Calculated properties

[DFT-r2SCAN] Ho-Pt-In compound HoPt4In (F-43m): colour CIELAB (L*) = 81, colour CIELAB (a*) = -7, colour CIELAB (b*) = 4, colour CIELAB (C*) = 8
[DFT-r2SCAN] Ti-Cr-Co compound Ti2CrCo (P4/mmm): colour CIELAB (L*) = 78, colour CIELAB (a*) = 0.00, colour CIELAB (b*) = 0.00, colour CIELAB (C*) = 0.00
[DFT-r2SCAN] Nb-W compound Nb3W5 (Im-3m): colour CIELAB (L*) = 79, colour CIELAB (a*) = 2, colour CIELAB (b*) = 2, colour CIELAB (C*) = 3
[DFT-r2SCAN] gadolinium manganese boride (GdMnB4) (Pbam): colour CIELAB (L*) = 72, colour CIELAB (a*) = 0.00, colour CIELAB (b*) = 2, colour CIELAB (C*) = 2